Simulation summary

HSE06 on r²SCAN geometries run on amorphous oxide with a metal composition of In:Ga:Zn = 2:3:1, O atom (bonded to 1 In, 1 Ga and 1 Zn; 2.64 Å from the defect) at interstitial H (charge +1; as a hydroxyl; nearest metals Ga at 2.3 Å, Zn at 2.5 Å, In at 2.6 Å, Ga at 3.0 Å and In at 3.2 Å) (remark: such values missed their lab check; a learned potential made the glass; the sign means little, as η is near 1) finished: quadrupole coupling C_Q of ¹⁷O = 4.14 MHz
r²SCAN on r²SCAN+rVV10 geometries run on amorphous SiO2 with 4.1 F per nm², surface F atom (bonded to Si, and to Hf of the adsorbate; 0.1 Å above the adsorbate-free surface's top heavy atom) beside intact adsorbed Hf(MeCp)2Me(OMe), coverage 0.69 per nm² (remark: one small patch, and a learned potential made the glass; the surface is metastable, as it has a lower form; partly dissociated, with a bond stretched by over 18%) finished: Bader charge of F (ground state) = -0.82 e, Bader charge of F (with the core hole, counting its charge) = -0.04 e
r²SCAN+rVV10 run on polar o-Hf0.5Zr0.5O2 with 6.25% of the cations replaced by Sn, polar-phase (001) in-plane lattice, ε∥ = +2%, this phase in its lowest-energy epitaxial orientation, single quasirandom Hf15Zr15Sn2O64 supercell finished: effective coordination number of Sn = 6.0, mean bond length of Sn = 2.093 Å, effective coordination number of Hf = 6.5, mean bond length of Hf = 2.135 Å, effective coordination number of Zr = 6.6, mean bond length of Zr = 2.151 Å
HISS run on an O vacancy near the interface of Al2SiO5 on GaN(0001), 1.1 Å into the amorphous Al2SiO5 from interface 2, the N face, (000-1), of GaN against Al2SiO5, at a site bonded to 2 Al + 1 Si (remark: one site in one model; a lower structure may be missing; the same calculation in HSE06 missed its lab check) finished: transition level above valence band of GaN (+2/0) = 2.85 eV
rev-vdW-DF2 run on CHC adsorbed on N-precovered Ir(111) with 5.8 N atoms per nm², A = 1.03 nm² (remark: this method missed its lab check on clean surfaces; the layer rearranges into a higher form than its reference, and a lower one may exist) finished: formation energy (against CH4(g) and H2(g)) = 3.54 eV, change in adsorption energy from the clean surface (positive if weaker) = 1.03 eV
DD-PBE0 run on H_i in a-In-Hf-Zn-O (In:Hf:Zn = 3:1:2), 145-atom model no. 4 (remark: a learned potential made the glass; not checked against measurements) finished: transition level below conduction band (+1/-1, between each charge's most stable site, counting only the hydride at -1) = -0.19 eV, transition level below conduction band (+1/-1, between each charge's most stable site) = -0.06 eV
r²SCAN+rVV10 on rev-vdW-DF2 geometries run on clean cobalt (0001) surface, ordered monolayer of the carboxylic acid C7HF5O2 (R-COOH → RCOO* + ½ H2, R = pentafluorophenyl), 2.72 × 10¹⁴ molecules/cm², 1 per cell (remark: this kind of calculation missed its lab check; such changes were mostly too negative) finished: change in work function on coating = -0.15 eV
LDA on r²SCAN+rVV10 geometries run on a free-standing (101) film of 6 cation layers cut from tetragonal (P42/nmc) HfO2, indexed on a 3.6 × 3.6 × 5.2 Å cell, with 2 H2O taken up on each face, doped with 1 Ti for Hf per 45 Å² cell, dopants in the second cation layer at the face with the lower vacuum level before doping (remark: the same calculation in r2SCAN+rVV10 missed its lab check; the doped film is only metastable) finished: segregation energy from the film's middle (negative if favorable) = -0.073 eV per Ti
r²SCAN+rVV10//rev-vdW-DF2 run on loss of one H atom from adsorbed C2H5 to the surface, forming C2H4* and H*, on Al-terminated Ni2Al3(10-11) (remark: the same calculation in rev-vdW-DF2 missed its lab check) finished: activation barrier from the adsorbed reactant = 1.35 eV
r²SCAN on HSE06 geometries run on α-Al2O3 (R-3c), Mo on Al's site, charge 0, spin 3/2, about C3 symmetry, nucleus: Mo with 6 O at 2.03 to 2.08 Å, part of the defect and with the most spin (remark: not checked against measurements) finished: quadrupole coupling eQVzz/h of ⁹⁵Mo = -0.66 MHz
ωB97M-V without VV10//ωB97X-D3(BJ) run on gaseous BH2(NiPr2), name: (diisopropylamino)borane (remark: not checked against measurements) finished: mean static electronic polarizability = 14.7 Å³
binary-encounter-Bethe (BEB) theory on G0W0 levels//ωB97X-D3(BJ) run on gaseous ZrCl3(OSiMe3), name: trichloro(trimethylsiloxo)zirconium (remark: not checked against measurements) finished: total electron-impact ionization cross section at 12 eV = 0.233 Å², total electron-impact ionization cross section at 15 eV = 3.37 Å², total electron-impact ionization cross section at 20 eV = 10.3 Å², total electron-impact ionization cross section at 30 eV = 19.6 Å², total electron-impact ionization cross section at 50 eV = 26.8 Å², total electron-impact ionization cross section at 70 eV = 28.2 Å²